## SrRh2GeP [I4mm]
r2SCAN results
Re(ε) at 633 nm: 0.25
ε″(633 nm): 16